Compound, Symmetry, Method, Result
Ca₁₅NiIr₄O₂₄, C2, r2SCAN+U, average QTAIM charge of Ca 1.56 e; average QTAIM charge of Ni 1.23 e; average QTAIM charge of Ir 1.59 e; average QTAIM charge of O -1.29 e
LaCuO₃, Pbcm, DFT (r2SCAN), hole effective mass along the c axis 2.1 m₀; mh* along b 4.8 m₀; hole mass along the a-axis 9.5 m₀
Mg₂RhPt, P4/mmm, DFT (r2SCAN), bulk resistivity times mean free path along the axis where the product is largest 16.1 ×10⁻¹⁶ Ω m²
IrCuZn, P3m1, DFT (r2SCAN), electronic density of states at the Fermi level N(EF) 0.57 per eV per atom
Ca2ZrSi4O12, P21/m, r2SCAN+SOC, magnitude of the valence-band spin splitting 0.00 meV; VB spin-splitting coefficient α 0.00 eV Å; conduction-band spin splitting Δc 0.00 meV; spin-splitting parameter α of the conduction band 0.00 eV Å
LaBi₃V₄O₁₆, C222, DFT (r2SCAN), electron effective mass m* 2.10 m₀
C₄H₁₆N₂O₈S₂Zn, C2/m, r2SCAN+rVV10, n-type DOS effective mass 0.73 m₀; conduction-band effective DOS at room temperature 1.6e+19 cm^-3; ΔE to next CB 1.43 eV; valence-band hole effective mass 31 m₀; hole density-of-states effective mass 17 m₀; valence band effective density of states Nv at room temperature 1.7e+21 cm^-3
Bi₂(SO₄)₃, C2/c, r2SCAN shifted to the HSE06 gap, n(0) 1.75; ε∞ 3.08; RI at 589 nm 1.78; optical birefringence (λ → ∞) 0.019; birefringence value (Δn) at λ = 589 nm 0.021; Abbe number 40
Na₃Ca₂RhO₆, C2/m, DFT (r2SCAN), mh* along b 7.1 m₀; hole eff. mass (7° from a) 12 m₀
Hf₃Au₂Al₄, C2/m, DFT (r2SCAN), 5d orbital population per Hf atom (occupied states) 3.2; DOS-weighted average of E − EF over occupied Hf 5d states -2.38 eV; 5d orbital population per Au atom (occupied states) 9.5; DOS-weighted average of E − EF over occupied Au 5d states -5.79 eV; 3p orbital population per Al atom (occupied states) 2.4; DOS-weighted average of E − EF over occupied Al 3p states -3.49 eV
AuSb2Te, R-3m, r2SCAN+rVV10, Au 5d projected DOS at the Fermi level (states/eV per Au atom) 0.094; Sb 5s projected DOS at the Fermi level (states/eV per Sb atom) 0.040; Sb 5p projected DOS at the Fermi level (states/eV per Sb atom) 0.59; Te 5s projected DOS at the Fermi level (states/eV per Te atom) 0.037; Te 5p projected DOS at the Fermi level (states/eV per Te atom) 0.47
Y8P3OS4, R-3m, DFT (r2SCAN), atomic volume 20.9 Å^3/atom
Ba₃Ag₂Ga₉, Immm, DFT (r2SCAN), shortest Ga–Ga bond length 2.67 Å; dNN(Ag–Ga) 2.76 Å; dNN(Ba–Ga) 3.31 Å
C2H8N5O3P, P21/c, r2SCAN+SOC, magnitude of the valence-band spin splitting 0.00 meV; VB spin-splitting coefficient α 0.00 eV Å; conduction-band spin splitting Δc 0.00 meV; spin-splitting parameter α of the conduction band 0.00 eV Å
Nb₃SBr₃Cl₄, P3m1, hybrid DFT (HSE06), computed E_gap 1.62 eV
BaHg, Pm3̄m, DFT (r2SCAN), imaginary part of the interband dielectric function at 3 eV 2.9; imaginary part of the interband dielectric function at 5 eV 4.1